Simulation summary

Calculations on a Si_i center in MoC (P-6m2) with RPBE on r2SCAN geometries (remark: not checked against measurements) yield a solution energy of Si relative to bulk Si of 4.53 eV. Calculations on interstitially incorporated Sc in amorphous Si2N2O (q = +3, midgap Fermi level, mean over the most stable site in each supercell) with HSE06 on r2SCAN geometries (remark: not checked against measurements; a learned potential made the glass; the guest binds to a flaw of the glass in some cells) yield an E_sol vs. isolated Sc atom of -3.39 eV. Calculations on a S_i center in TaN (P-62m) (minimum-energy position, for H2S decomposing to dissolved S and free H2) with RPBE on rescaled r2SCAN geometries (remark: not checked against measurements; the small cell strains the interstitial, raising its energy) yield a solution energy without ZPE correction of 4.71 eV and a solution energy including r2SCAN zero-point energy of 4.67 eV. Calculations on a Cr_Al center in Ru2Al3 (I4/mmm) (energetically preferred site among the inequivalent ones) with PBEsol on r2SCAN geometries (remark: not checked against measurements) yield a dissolution energy of Cr with elemental bulk Cr and Al as reference states of 1.69 eV. Calculations on interstitially incorporated In in amorphous Y2O3 (q = +1, midgap Fermi level, mean over the most stable site in each supercell) with r2SCAN (remark: not checked against measurements; a learned potential made the glass; the glass settled further in some cells) yield a solution energy referenced to bulk In of 0.38 eV and an E_sol vs. isolated In atom of -2.02 eV. Calculations on an Ag_Ru center in RuTi (Pm-3m) with PBEsol on r2SCAN geometries (remark: not checked against measurements) yield a dissolution energy of Ag with elemental bulk Ag and Ru as reference states of 2.34 eV. With PBEsol on r2SCAN geometries, we obtain for W on Al's site in OsAl (Pm-3m) (rich limits set by the pure elements or spontaneous vacancies, ignoring other compounds) (remark: not checked against measurements) a solution energy of W under Os-rich conditions, relative to bulk W of -0.54 eV and a solution energy of W under Al-rich conditions, relative to bulk W of 0.17 eV. Calculations on an extra Zr atom in amorphous Ru80P20 (relaxed from the largest voids, mean over sites) with r2SCAN (remark: not checked against measurements; a learned potential made the glass) yield a solution energy referenced to bulk Zr of -0.97 eV. Calculations on O trapped at a vacancy of Nb in Nb4N3 (I4/mmm) (the lowest of the inequivalent Nb sites, O next to 5 Nb, host N displaced off the lattice sites, including the vacancy's formation, O taken from O2 gas, removed Nb referred to the pure element) with RPBE on rescaled r2SCAN geometries (remark: not checked against measurements) yield a solution energy without ZPE correction of -2.03 eV and a solution energy including r2SCAN zero-point energy of -2.00 eV. With RPBE on rescaled r2SCAN geometries, we obtain for He trapped at a vacancy of Ti in TiSi2 (Cmcm) (He coordination: 10 Si, includes vacancy creation, reference states: gaseous He, pure element for removed Ti) (remark: not checked against measurements) a solution energy without ZPE correction of 3.87 eV and a solution energy including r2SCAN zero-point energy of 3.97 eV. Calculations on He trapped at a vacancy of O in RuO2 (P42/mnm) (He with 3 Ru and 1 O neighbors, including vacancy formation, chemical potentials from gaseous He and pure O) with r2SCAN (remark: not checked against measurements; run without spin, though r2SCAN would give the crystal moments) yield a solution energy without ZPE correction of 4.67 eV. With PBEsol on r2SCAN geometries, we obtain for a Sb_N center in ZrN (Fm-3m) (chemical potentials bounded by the elemental phases or spontaneous vacancy formation, competing compounds not considered) (remark: not checked against measurements) a solution energy of Sb under Zr-rich conditions, relative to bulk Sb of 6.05 eV and a solution energy of Sb under N-rich conditions, relative to bulk Sb of 9.02 eV.